LiScAlBiO6 [R3], +3% uniaxial strain along [1-100], other dimensions held by r2SCAN meta-GGA → min. optical phonon freq. at Γ (imag. as negative) 166.2 cm-1, mean clamped-ion dielectric constant 4.651, long-wavelength index of refraction (isotropic average) 2.157
Be2PN3 [Cmc21], -0.75% uniaxial strain along [001] by r2SCAN+D3(BJ)-ATM → min. optical phonon freq. at Γ (imag. as negative) 333.5 cm-1, mean clamped-ion dielectric constant 4.334, long-wavelength index of refraction (isotropic average) 2.082
Cd5S2Se2Te [Imm2] by PET-MAD-S 1.6 (machine-learned potential) → mean atomic volume 28.5 Å^3/atom
TiIr2In [P4/mmm] by r2SCAN meta-GGA → computed E_g 0.00 eV
YGaCO [R-3m], on the lattice of ScGaCO by DD-RSH-CAM → computed E_g 1.50 eV
Cu3N [Pm-3m], +0.75% biaxial strain in the (001) plane by PBEsol+D3(BJ) → min. optical phonon freq. at Γ (imag. as negative) -41.35 cm-1
RbSnInBr4Cl2 [C2] by HSE06 hybrid DFT → heat of formation -1.25 eV atom⁻¹
Nb3MoS8 [R3m], +1.5% biaxial strain in the (0001) plane by HSE06+D3(BJ) → mean atomic volume 18.0 Å^3/atom
La2GaTe [Cmcm] by PET-MAD-S 1.6 (machine-learned potential) → mean atomic volume 31.3 Å^3/atom
rock-salt gallium telluride, +4.5% shear strain between [001] and [110] by HSE06 hybrid DFT → computed E_g 0.00 eV [measured: unstrained GaTe (C2/m): band gap = 1.66 eV (298 K)]
Li2PbGeSe2S2 [Fmm2] by AM05 → computed minimum direct energy gap 1.977 eV
TiV2Mo9 [Immm] by r2SCAN meta-GGA → density of states within about 0.4 eV of the Fermi energy 0.578 states/eV per atom, highest zone-center phonon frequency of the computed cell 305.0 cm-1, energy of mixing ΔE_mix (reference states: VMo3 and TiMo3, both in space group Fm-3m) -3.749 meV per atom
AgMgZn4 [P-6] by HSE06 hybrid DFT → bulk modulus K 62 GPa
Ni5ZnAl2 [Cmmm] by HSE06 hybrid DFT (remark: doubtful: it includes the strain energy of another functional's geometry) → heat of formation -0.46 eV atom⁻¹
Ca2ZrMnO6 [Fm-3m] by r2SCAN meta-GGA (remark: not the ground state) → maximum site-projected spin moment 2.567 μ_B
LiSO3F (lithium fluorosulfonate) [C2/m], -1.5% biaxial strain in the (001) plane by r2SCAN+D3(BJ) (remark: without LO-TO splitting) → ω_max(Γ) 1344 cm-1